First-principles data

With DFT-PBEsol, we obtain for BaCaCd (I4mm) an average volume per atom of 36.9 Å3/atom.
With DFT-HSE06, we obtain for Rb3NaGe4 (P-4m2) a calculated energy gap of 0.30 eV.
With DFT-r2SCAN, we obtain for Mn2GdB6 (Immm) a shear modulus of 179.5 GPa and a Young's modulus (Y) of 416 GPa.
Calculations on GaKH4 (I41/amd) with r2SCAN+rVV10 yield a calculated energy gap of 4.58 eV.
Calculations on YLiS2 (P-3m1) with DD-r2SCANH with spin-orbit coupling yield a calculated energy gap of 3.47 eV.
With DFT-PBEsol, we obtain for Al2PdRu (Fm-3m) an enthalpy of formation of -0.80 eV atom⁻¹.
With a calculation of effective masses (r2SCAN on HSE06's structure, without spin-orbit coupling), we obtain for ZnSiAs2 (Pna21) an effective hole mass m_h* along the direction of smallest mass of 0.20 m0, a maximum eigenvalue of the hole effective-mass tensor of 1.00 m0, an energy separation to the next band at the valence band maximum of 0.12 eV, a smallest vertical gap to the next band up among states near the conduction band edge of 0.26 eV, a closest approach in energy of the top valence band to the next lower band around the VBM of 0.04 eV and an abs(E_c↑ − E_c↓) of 0.00 eV.
With phonons alone in r2SCAN, at 300 K, we obtain for Cu2SrSi (R-3m) an electron MFP at 300 K from r²SCAN of 11.8 nm.
Calculations on ReZr3Sc3Te2 (P-62m) with DFT-r2SCAN yield an enthalpy of formation of -0.64 eV atom⁻¹.
With DFT-r2SCAN, we obtain for NbOCl3·H2O (P21/c) a net magnetization of 0.00 Bohr magnetons per atom.
With DFT-PBEsol, we obtain for HgPdLa (P-62m) an ω_ln of 9.1 meV, a clean-limit London penetration depth of 69 nm, a clean-limit coherence length of 726 nm and a product λ⟨ω²⟩ of EPC constant and mean square phonon frequency of 53 meV².
Calculations on PdRhNb6 (Pm-3) with r2SCAN+rVV10 yield an average volume per atom of 17.0 Å3/atom.
With r2SCAN+U+rVV10, we obtain for Mn2CdBr6 (P-31m) a conduction-band effective mass of 0.45 m0.
Calculations on NaBiSe2 (R-3m) with DFT-r2SCAN yield a net magnetization of 0.00 Bohr magnetons per atom.
Calculations on Li3BN2 (C2/c) with r2SCAN+rVV10 (remark: without LO-TO splitting) yield a top zone-centre optical mode of 1723 cm-1.
With r2SCAN+rVV10, we obtain for HfGeTe (P4/nmm) a D_calc of 9.91 g/cm³, a decomposition energy (negative if stable) of 14 meV atom⁻¹, a cohesion energy of 5.18 eV atom⁻¹ and a total DOS at the Fermi energy of 0.12 per eV per atom. Experimentally, HfGeTe (P4/nmm) has a density of 9.88 g/cm³ (tetragonal, X-ray density).